Simulation summary

When gaseous La(vinyl)Cl2 (name: dichloro(vinyl)lanthanum) is calculated with CCSD(T)//ωB97X-D3(BJ) (remark: not checked against measurements), the vertical ionisation energy (VIE) is 9.50 eV, the IP_ad (cation rearranges during geometry optimization) is 8.32 eV, the vertical electron affinity is 0.97 eV, the EA_ad is 1.13 eV and the VDE of the anion is 1.26 eV.

We ran HSE06 on r²SCAN geometries on Ru$_{\mathrm{i}}$ migration in cubic ZrN (Fm$\bar{3}$m) (remark: not checked against measurements; a hybrid on so coarse a k-mesh is unreliable in a metal) and found that its activation energy for migration in three dimensions is 0.19 eV.

When an In atom (neighbours O at 2.08, 2.15, 2.17, 2.35 and 2.46 Å; nearest metal Ga at 2.96 Å; 2.09 Å from the defect) with the most spin in its sphere at an O vacancy (charge +1; the missing O was bonded to 2 In, 1 Ga and 1 Zn; nearest metals Ga at 2.1 Å, In at 2.1 Å, Zn at 2.6 Å, In at 2.6 Å and Zn at 3.5 Å) in low-density a-InGaZnO$_{4}$ model with ρ = 4.75 g·cm⁻³ is calculated with HSE06 on r²SCAN geometries (remark: not checked against measurements; a learned potential made the glass; this method's Ga and In couplings were 30 to 70% too small in two measured radicals; the isotropic part lacks core polarization; this form is never the stable one in HSE06), the isotropic hyperfine interaction with the indium-115 nucleus is 2232 MHz, the principal value of A(¹¹⁵In) with the smallest magnitude is 2183 MHz, the principal value of A(¹¹⁵In) with the second-largest magnitude is 2186 MHz and the ¹¹⁵In hyperfine interaction along the principal axis of strongest coupling is 2327 MHz.

When the gas-phase dissociative ionization e⁻ + SiF2(NEtMe) → SiF(NEtMe)⁺ + F + 2 e⁻ is calculated with ωB97M-V//ωB97X-D3(BJ) (remark: not checked against measurements), the thermochemical threshold at 0 K is 12.93 eV.

When the gas-phase dissociative ionization e⁻ + SiCl2(NHMe2) → SiCl2⁺ + HNMe2 + 2 e⁻ is calculated with ωB97M-V//ωB97X-D3(BJ) (remark: not checked against measurements), the thermochemical threshold at 0 K is 10.80 eV.

We ran transition-state theory on rev-vdW-DF2//r²SCAN+rVV10 on Si2Cl6 adsorbed on a full inhibitor layer of (dimethylamino)trimethylsilane (bound by SiMe3(NMe2) → SiC5H14N* + ½ H2; 2.0 per nm²) on clean W(110) surface (supercell area 1.48 nm², p$_{gas}$ = 10 Pa) (remark: not checked against measurements; it binds more strongly between the inhibitors; with estimated vibrations) and found that its log10 of the equilibrium fractional coverage by the intact molecule at 400 °C, ignoring reactions is -10.7.

When the etch step *Sr + *OH + HCl(g) → *Sr-Cl + H2O(g) (HCl turning OH into H2O, with its Cl going to Sr; once the site has reacted with 1 HCl) on adsorbate-free, SrO-terminated (001) slab of tetragonal SrTiO$_{3}$ (periodic surface cell, 1.21 nm² in area) is calculated with RPBE//r²SCAN+rVV10 (remark: not checked against measurements; a barrierless path may exist; a higher saddle may lie on the way; the saddle covers only a later part of the step; the saddle covers only part of the step), the activation energy of the reverse reaction, measured from the adsorbed products is 1.59 eV.

We ran r²SCAN+rVV10 on tetragonal (P42/nmc) HfO2 with Al on 6.25% of the cation sites, Sc on 6.25% of the cation sites and compensating vacancies on 3.12% of the O sites (stress-free, one quasi-random Hf28Al2Sc2O62 cell) (remark: not checked against measurements; the tetragonal cell is distorted, and is tetragonal only on average) and found that its direction-averaged optical permittivity is 4.60.

When gaseous ReOCl (name: chlorooxorhenium) is calculated with ωB97M-V//ωB97X-D3(BJ), the ground-state multiplicity is 3.

When Ta on B's site in zinc-blende BP (F-43m) (neutral, 2 unpaired electrons) is calculated with DFT (PBEsol) (remark: from a small supercell, whose images affect the defect strongly), the direction-independent on-site spring constant k of tantalum is 24.4 eV/Å².

We ran PBE0-D3(BJ)//ωB97X-D3(BJ) on the gas-phase dissociation GaHCl → GaH + Cl (remark: not checked against measurements) and found that its bond dissociation energy at 0 K is 3.01 eV.

When a surface Ni atom (bonded to 6 Al and 4 Ni, and to C of the adsorbate; 0.1 Å below the adsorbate-free surface's top heavy atom; one of 2 alike) beside reacted hexafluorobutadiene (split into 2 × F (on Al) and C4F4 (on Al and Ni)) on clean (110)-oriented NiAl surface (surface coverage 1.08 nm⁻²) is calculated with r²SCAN on r²SCAN+rVV10 geometries (remark: other products may be lower), the ground-state Bader charge of Ni is -1.25 e, the Bader charge on core-ionised Ni, counting the hole's positive charge is -0.52 e and the highest minus lowest initial-state Ni 2p3/2 core-level shift (CLS) among like atoms is 0.21 eV.

We ran r²SCAN+rVV10 on RuO4 adsorbed on a full inhibitor layer of butylphosphonic acid (bound by BuPO3H2 → PC4H10O3* + ½ H2; 5.4 per nm²) on clean Cu(111) surface (1.48 nm² of surface per supercell) (remark: the adsorbed precursor is ionized, so this holds only at about one per cell) and found that its nearest-neighbor distance from the molecule's Ru to inhibitor H is 2.94 Å, its Ru height of the precursor above the pristine layer's top heavy atom is 0.8 Å and its adsorbate net charge from Bader analysis is -0.46 e.

We ran HSE06-D3(BJ)//r²SCAN+rVV10 with a CCSD(T) cluster correction on the etch step (*O)2SiF2 + CF4(g) → (*O)SiF3 + *OCF3 (CF4 breaking the Si-O back bond; once the site has reacted with 1 HF) on α-cristobalite SiO$_{2}$(101) with a surface fluorine density of 4.9 nm⁻² (simulation box with 1.63 nm² in-plane area) (remark: r2SCAN+rVV10 missed its lab check on barriers) and found that its E(TS) − E(adsorbed reactants) is 3.72 eV, its ΔE$_{TS}$ vs. isolated reactants is 3.56 eV, its energy barrier for the reverse reaction is 2.93 eV and its E$_{a}$,overall (largest value of later-state energy minus earlier-state energy) is 3.72 eV.

We ran LC-ωPBE-D3(BJ)/SMD//B3LYP-D4 on the aqueous cleavage of the Ge-Ge bond of Ge(GeH3)(OH)2-GeH3 (a cluster model of germanium) by water (helped by NH3) (3 further explicit waters, etchant at 1 mol/L, associative path) (remark: this method missed its lab check; in ωB97M-V/SMD it lies below a neighboring minimum, so is no barrier from that side) and found that its G(TS1) − G(separated reactants) for Ge–O bond formation with H transfer at 25 °C is 54.2 kJ/mol.

When an O vacancy with 2 Al substituting for 2 neighboring Hf near the a-HfO$_{2}$/a-InGaZn$_{4}$O$_{7}$ interface (in the amorphous HfO$_{2}$, 0.2 Å away from interface 1) is calculated with HSE06 hybrid DFT (remark: one site in one model), the total spin moment in charge state 0 is 0.00 Bohr magnetons.

We ran HSE06 ΔSCF on r²SCAN geometries on a silicon–carbon defect pair (Si$_{\mathrm{C}}$–C$_{\mathrm{i}}$) in 4H-SiC (4H polytype, charge 0, on the C site with 4 Si at 1.89 Å, atom: C with 1 C at 1.49 Å and 3 Si at 1.77 to 1.86 Å, part of the defect) (remark: such values missed their lab check) and found that its C 1s core-level shift with respect to the site-averaged pristine bulk value is -0.59 eV.

We ran HSE06 on r²SCAN+rVV10 geometries on the 180° domain wall on (100) in polar orthorhombic (Pca21) ZrO2 (with the tetragonal pattern kept and the polar layers in register) (remark: not checked against measurements) and found that its domain wall energy is 166.1 mJ/m² and its barrier for the whole wall to move one step with oxygen crossing the cation plane is 868.4 mJ/m².

We ran optB88-vdW//rev-vdW-DF2 on the Al(CH$_{3}$)/Rh(211) adsorption system (remark: the same calculation in rev-vdW-DF2 missed its lab check) and found that its formation energy with Al(s), CH$_{4}$(g) and H$_{2}$(g) as reference states is -2.07 eV.

We ran ωB97M-V//ωB97X-D3(BJ) on gaseous InMe2(CH2Ph) (name: (benzyl)dimethylindium) and found that its C 2p character of the orbital vacated on vertical ionization is 87 %, its In 5p character of the orbital vacated on vertical ionization is 6 % and its r.m.s. radius of the orbital that loses an electron on vertical ionisation is 2.4 Å.

We ran r²SCAN with half a core hole on an O atom (neighbours In at 2.03 Å (which has 5 O), In at 2.10 Å (6 O), In at 2.10 Å (6 O)) in amorphous In-Ga-O with In:Ga = 3:1 (undefected host, quenched structure no. 4, broadening width 1 eV, energies corrected to reproduce the experimental peak in ZnO) (remark: not checked against measurements; a learned potential made the glass) and found that its O K-edge XANES peak height (absolute cross section, peak 1 of 2) is 0.80 Mb and its maximum cross-section σ$_{max}$ of O K-edge absorption peak 2 of 2 is 1.14 Mb.

We ran transition-state theory on ωB97M(2)//PBE0-D3(BJ) on the gas-phase reaction Ni(MeCp)2 + NH3 → Ni(MeCp)(NH2) + MeCpH (remark: not checked against measurements; the barrier from the reactants' complex may be much higher) and found that its log10 of the reaction frequency per molecule (s⁻¹) in 100 Pa of co-reactant at 200 °C is -16.3, its log10 of the reaction frequency per molecule (s⁻¹) in 100 Pa of co-reactant at 300 °C is -13.1 and its log10 of the reaction frequency per molecule (s⁻¹) in 100 Pa of co-reactant at 400 °C is -10.8.

When the reaction NH3* → NH2* + H* on Ru(0001) precovered with 1.9 chd per nm² (1.59 nm² cell, chd: 1,3-cyclohexadiene) is calculated with harmonic transition-state theory on optB88-vdW//rev-vdW-DF2 (remark: the same calculation in rev-vdW-DF2 missed its lab check on clean surfaces' barriers), the log10 of the forward rate constant in s⁻¹ at 200 °C is 3.6, the log10 of the forward rate constant in s⁻¹ at 300 °C is 5.2, the log10 of the forward rate constant in s⁻¹ at 400 °C is 6.5 and the log10 of the reverse rate constant in s⁻¹ at 300 °C, per site at unit coverages is 2.3.

We ran r²SCAN + Boltzmann transport with a constant mean free path on fluorite-type LaH$_{2}$ (Fm$\bar{3}$m) (r²SCAN geometry) (remark: not checked against measurements) and found that its transverse orbital magnetoresistance ratio averaged over three axes for field times mean free path of 100 T nm is 0.12 %, its transverse orbital magnetoresistance ratio averaged over three axes for field times mean free path of 1000 T nm is 8.8 %, its three-axis-averaged longitudinal orbital magnetoresistance at Bλ = 100 T·nm is 0.031 % and its three-axis-averaged longitudinal orbital magnetoresistance at Bλ = 1000 T·nm is 2.3 %.

We ran CCSD(T)//ωB97X-D3(BJ) on dissociative attachment (e + BiI → Bi⁻ + I, gas phase) (remark: not checked against measurements) and found that its thermochemical threshold at 0 K is 0.90 eV.

We ran r²SCAN ΔSCF on r²SCAN+rVV10 geometries on a Si atom (bonded to 2 H and 2 Cl) of intact adsorbed SiH2Cl2 on clean (10$\bar{1}$0)-oriented AlN surface (surface coverage 1.08 nm⁻²) (remark: not checked against measurements; at best metastable, as a reacted form is lower) and found that its Si 2p3/2 core-level shift in the initial-state approximation, referenced to Si with 2 H and 2 Cl bonded neighbours in gaseous SiH$_{2}$Cl$_{2}$ is 1.23 eV.

When Sb substituting for Ga at the (111) coherent twin boundary in cubic GaAs (F$\bar{4}$3m) (rotation-type twin, total supercell charge 0) is calculated with r²SCAN (VASP), the relaxation volume Ω$_{rel}$ in the bulk-like region distant from the fault is 21.3 Å^3.

We ran r²SCAN on r²SCAN+rVV10 geometries on a surface Hf atom (bonded to 6 O and H; 1.6 Å below the adsorbate-free surface's top heavy atom; one of 2 alike) beside intact adsorbed SiH3(NiPr2) on hydroxylated m-HfO$_{2}$($\bar{1}$11) with terminal and bridging OH coverages of 2.3 and 2.3 nm⁻² (surface coverage 0.76 nm⁻²) and found that its ground-state Bader charge of Hf is 2.61 e, its Bader charge on core-ionised Hf, counting the hole's positive charge is 2.71 e and its highest minus lowest initial-state Hf 4f7/2 core-level shift (CLS) among like atoms is 0.05 eV.

We ran HSE06 hybrid DFT on nitrogen incorporated in place of oxygen in an amorphous oxide of In, Ga and Zn in the atomic ratio 2:3:1 (site mean, E$_{F}$ set to the CBM, μ values = ½E(N$_{2}$) and ½E(O$_{2}$)) (remark: a learned potential made the glass; not checked against measurements, and a related check on crystals missed) and found that its energy of formation for charge state +1 is 5.62 eV and its energy of formation for charge state -1 is 3.56 eV.

When the reaction [C2H5O]* + Mo(PhEt)2 → [C2H5O]Mo(PhEt)* + PhEt (Mo(PhEt)2 = bis(ethylbenzene)molybdenum) at a full inhibitor layer of ethanol (bound by EtOH + OH* → C2H5O* + H2O; 5.4 per nm²), less one molecule per cell, on OH-terminated amorphous Al$_{2}$O$_{3}$ (7.2 OH nm⁻²) (supercell area 1.11 nm², p$_{gas}$ = 10 Pa) is calculated with transition-state theory on rev-vdW-DF2//r²SCAN+rVV10 (remark: not checked against measurements; crowded by its periodic images; from a constrained structure, not a true saddle; one patch of a glass that a learned potential made; the separated products may be too high; the slab has a lower form; the top may be a constrained point on the way into the layer; with estimated vibrations), the log10(net TOF / s⁻¹) at 150 °C, without competing reactions is -30.8, the log10(net TOF / s⁻¹) at 250 °C, without competing reactions is -25.4 and the log10(net TOF / s⁻¹) at 350 °C, without competing reactions is -21.7.

When the reaction Ti(N(CH3)2)3(Cp)* → Ti(cyclo[CCHCHCHCH])(N(CH3)2)3* + H* on Si-terminated C54-TiSi2(111) is calculated with harmonic transition-state theory on RPBE//rev-vdW-DF2 (remark: the surface itself rearranges; no saddle, as the path falls straight to the products), the log10 of the reverse rate constant in s⁻¹ at 300 °C, per site at unit coverages is 4.5 and the base-10 logarithm of the reactive sticking coefficient at 300 °C is -24.2.

When an O atom (neighbours Ga at 1.84 Å (which has 5 O), Zn at 1.93 Å (4 O), Zn at 1.96 Å (4 O); 2.49 Å from the defect) at interstitial H (charge 0; as H on metal; nearest metals Zn at 1.8 Å, Ga at 1.9 Å, Ga at 2.8 Å, Ga at 2.8 Å and Zn at 3.1 Å) in amorphous mixed oxide of indium, gallium and zinc in the atomic proportions 1:3:2 is calculated with LAK on r²SCAN geometries (remark: a learned potential made the glass; this form is never the stable one in HSE06), the s-channel spin population in the atom's projector augmented-wave sphere is 0.002 electrons and the p spin population ρ$_{p}$ inside the atom's PAW sphere is 0.115 electrons.